| crystal | space group | case | theory | result |
|---|---|---|---|---|
| monoclinic Bi3Sb5Te3Se9 | P2_1/m | (001) slab | r2SCAN+rVV10 | surface energy 0.13 J/m2 |
| orthorhombic NbRu6Ga5 | Cmmm | - | r2SCAN meta-GGA | bulk modulus 234 GPa |
| rhombohedral FeNi4GeTe2 | R3m | - | LDA, by the generalised Bloch theorem | period of the spin spiral, by the generalised Bloch theorem 12 Å |
| orthorhombic Li2MgMn2O6 | C222_1 | - | r2SCAN meta-GGA | volume 9.6 Å³/atom |